crystal & space group & functional & result \\
\hline
Na$_3$Ca$_2$PuO$_6$ & #12 & HSE06 & calculated band-gap energy 3.15 eV \\
Ca$_3$AgGa & #63 & r²SCAN & D(E$_F$) 0.65 per eV per atom \\
Sr$_2$MnRhO$_6$ & #87 & r²SCAN+U & L* value 59; CIELAB red-green coordinate a* 5; b* value 3; C* value in CIELAB color space 6 \\
Eu$_2$H$_3$Cl & #164 & r²SCAN+U & average on-site plus induced spin moment μ$_s$ per Eu 6.99 μ_B \\
Tl$_2$CeSnTe$_4$ & #10 & r²SCAN+rVV10 & average Bader volume of Tl 31.6 Å³; average Bader volume of Ce 22.4 Å³; average Bader volume of Sn 24.8 Å³; average Bader volume of Te 41.6 Å³ \\
SrAg$_2$Zn$_{10}$ & #69 & r²SCAN & shortest Zn–Zn distance 2.57 angstrom; shortest Ag–Ag distance 2.64 angstrom; NN Sr–Zn separation 3.25 angstrom \\
BaSnTeO$_6$ & #149 & r²SCAN with spin–orbit coupling & valence-band spin splitting 27 meV; SOC-induced conduction-band spin splitting 0.00 meV \\
La$_5$Ir$_2$Zn$_5$ & #12 & r²SCAN & elastic tensor component C$_{44}$ 7.2 GPa; elastic tensor component C$_{55}$ 16.7 GPa; elastic tensor component C$_{66}$ 17.6 GPa; elastic tensor component C$_{15}$ -5.5 GPa; elastic tensor component C$_{25}$ 0.0 GPa; elastic tensor component C$_{35}$ -2.9 GPa \\
Sc$_4$CSe$_2$S & #10 & r²SCAN & Sc 3d PDOS at E$_F$ (states/eV/Sc atom) 0.59; C 2p PDOS at E$_F$ (states/eV/C atom) 0.054; Se 4p PDOS at E$_F$ (states/eV/Se atom) 0.070; S 3p PDOS at E$_F$ (states/eV/S atom) 0.038 \\
Ti$_2$VAu & #131 & r²SCAN & N(E$_F$) with SOC 0.71 per eV per atom \\
InHfS$_2$ & #166 & r²SCAN & In 5s PDOS at E$_F$ (states/eV/In atom) 0.12; In 5p PDOS at E$_F$ (states/eV/In atom) 0.44; Hf 5d PDOS at E$_F$ (states/eV/Hf atom) 0.76; S 3p PDOS at E$_F$ (states/eV/S atom) 0.094 \\
Rb$_2$SrZn$_2$O$_4$ & #12 & HSE06 & calculated band-gap energy 3.32 eV \\
LuPdCuCd & #216 & r²SCAN & average Bader volume of Lu 14.1 Å³; average Bader volume of Pd 21.5 Å³; average Bader volume of Cu 17.1 Å³; average Bader volume of Cd 18.7 Å³ \\
C$_{14}$H$_9$IN$_2$ & #2 & r²SCAN+rVV10 & elastic tensor component C$_{11}$ 13.4 GPa; elastic tensor component C$_{12}$ 9.8 GPa; elastic tensor component C$_{13}$ 8.7 GPa; elastic tensor component C$_{22}$ 21.4 GPa; elastic tensor component C$_{23}$ 13.2 GPa; elastic tensor component C$_{33}$ 24.0 GPa \\
PdPtAgB & #160 & r²SCAN & Re ε$_r$ at 633 nm wavelength -7.2; imaginary relative permittivity (2nk) at 633 nm 18 \\
Ti$_4$W$_2$Ge$_3$C$_3$ & #15 & r²SCAN & mean atomic volume 13.2 Å^3/atom \\